Calculated properties

At the r2SCAN+rVV10 level, the (001) facet of tetragonal AuPtTi [P4/nmm] (8.5 Å slab) shows a calculated energy band gap of 0.0 eV.

According to DFT (LDA), the (010) facet of monoclinic BiInS2 [C2/m] (3.7 Å slab) has a calculated energy band gap of 0.7 eV.

According to TASK, a sheet of orthorhombic ordered ScSBr0.5I0.5 [Pmm2] (layer count 1) has a calculated energy band gap of 2.7 eV.

At the DFT (PBEsol) level, the (110) surface of TaRuCoGa [F-43m] (6.4 Å film) shows a calculated energy band gap of 0.0 eV.

According to DFT (PBEsol), the (100) facet of monoclinic Au2In7Sr3 [C2/m] (15.0 Å slab) has a calculated energy band gap of 0.0 eV.

According to hybrid DFT (HSE06), the (010) facet of monoclinic Cd3SSe2 [Cc] (12.7 Å slab) has a calculated energy band gap of 2.1 eV.

At the HSE12s level, hexagonal GaRhZn2 [P63/mmc] shows a calculated energy band gap of 0.0 eV.

According to hybrid DFT (HSE06), the (101) facet of tetragonal Cu2GaLa2 [P4/mbm] (3.5 Å slab) has a calculated energy band gap of 0.0 eV.

According to v2-sregTM, rhombohedral Ag4As3SbSe8 [R-3m] has a calculated energy band gap of 0.0 eV.

At the DFT (PBEsol) level, rhombohedral ordered Ga0.5Al0.5Bi [R3m] shows a calculated energy band gap of 0.0 eV.

At the hybrid DFT (HSE06) level, the (100) facet of monoclinic Ca2Cu9Sr [C2/m] (8.4 Å slab) shows a calculated energy band gap of 0.0 eV.

According to DFT (PBEsol), the (001) surface of BaSnF6 [Fm-3m] (9.1 Å film) has a calculated energy band gap of 5.4 eV.

According to hybrid DFT (HSE06), a (100) film of Co2Hf2In (slab thickness of about 7 Å, indexed in the ordered cell, Co atoms nearest the surface replaced with Mn) has a calculated energy band gap of 0.0 eV.

At the DFT (LDA) level, a (311) film of platinum dialuminide (around 7 angstroms thick, outermost aluminum swapped out for indium) shows a calculated energy band gap of 0.0 eV.

At the PBE0 level, Pb3Zr2SnO9 [Cm] shows a calculated energy band gap of 4.9 eV.

According to hybrid DFT (HSE06), a (100) film of RbCaSb (about 11 Å thick) has a calculated energy band gap of 1.6 eV.

At the DFT (r2SCAN) level, LuS2 [P21/c] shows a calculated energy band gap of 0.5 eV.

At the DFT (LDA) level, the (10-10) facet of hexagonal Al5Si [P-62m] (12.7 Å slab) shows a calculated energy band gap of 0.0 eV.

According to r2SCAN+rVV10, the (001) surface of Mn2Fe [C2/c] (7.8 Å film) has a calculated energy band gap of 0.0 eV.

According to GW (G0W0 from r2SCAN), triclinic Al5AsGaP5 [P1] has a calculated energy band gap of 2.4 eV.

According to HSE03, the (110) facet of tetragonal Al3Ni2Pd [P4/mmm] (8.2 Å slab) has a calculated energy band gap of 0.0 eV.

According to hybrid DFT (HSE06), the (110) facet of orthorhombic IrSiTa [Pnma] (8.1 Å slab) has a calculated energy band gap of 0.0 eV.

At the AM05 level, cubic tantalum monoxide [Pm-3m] shows a calculated energy band gap of 0.0 eV.

According to hybrid DFT (HSE06), the (010) facet of orthorhombic ordered Cd0.5Zn0.5Te [Pmc21] (7.7 Å slab) has a calculated energy band gap of 2.4 eV.